Computed values

crystal; functional; remark; result
cubic GaAs (111)B/rhombohedral TlSbTe2 (0001); r²SCAN+rVV10; -; "interface separation energy 0.651 J/m²; minimum interfacial distance 2.66 Å; interface dipole 0.860 eV"
tetragonal PbTiO3 (100)/cubic Cu3NbSe4 (100); r²SCAN+rVV10; -; minimum interfacial distance 1.85 Å
oP10-CrB4 (101)/hexagonal Hf5Si3 (10-10); r²SCAN+rVV10; -; "interface separation energy 3.97 J/m²; minimum interfacial distance 2.32 Å; work function difference (CrB4 minus Hf5Si3) 1.62 eV"
wurtzite-derived Mg2PN3 (100)/tetragonal SnO2 (101) junction; r²SCAN+rVV10 with HSE06 band edges; -; "valence-band edge of Mg2PN3 above that of SnO2 1.01 eV; conduction-band edge of Mg2PN3 above that of SnO2 3.30 eV"
tetragonal Mn2Au (001)/fcc Cu (100), lattice match 2; r²SCAN+rVV10; -; "interface separation energy 2.88 J/m²; minimum interfacial distance 2.44 Å; work function difference (Mn2Au minus Cu) 0.00325 eV"
a-SiO2/a-HfO2 interface with Ho–Sc oxide interlayer (cation ratio 50:50); r²SCAN; a learned potential made the glass; "Vth change -0.095 V; added thickness 2.26 Å; energy per cation with respect to the bulk crystalline oxide 0.073 eV"
SnSe on In2Se3-tet; HSE06 with r²SCAN's spin-orbit shift; -; "computed bandgap of In2Se3-tet 1.50 eV; computed bandgap of SnSe 1.51 eV"
orthorhombic Co2Si (100)/monoclinic InTaO4 (010); r²SCAN+rVV10; this method failed a lab check: work of separation; interface separation energy 2.19 J/m²
monoclinic BiVO4 (010)/rhombohedral GeSb2Te4 (0001) junction; r²SCAN+rVV10 with HSE06 band edges; -; "valence-band edge of BiVO4 above that of GeSb2Te4 -2.88 eV; conduction-band edge of BiVO4 above that of GeSb2Te4 0.0345 eV"
F-43m SiC(110) on Fm-3m LiBr(110), fit 2; r²SCAN+rVV10 with HSE06 band edges; -; "valence-band edge of SiC above that of LiBr 1.50 eV; conduction-band edge of SiC above that of LiBr -2.41 eV"
Im-3m Na(100) on Fm-3m KH(100); r²SCAN+rVV10; this method failed a lab check: work of separation; interface separation energy 0.168 J/m²
Fm-3m Rh2P(111) on P-3m1 HfSe2(0001); r²SCAN+rVV10 with HSE06 band edges; this method failed a lab check: a barrier's change between two metals on one substrate; "n-type Schottky barrier 0.165 eV; p-type Schottky barrier 0.834 eV"